Na2SnOsO6 [P21/c]; r2SCANh; volume 11 Å³ per atom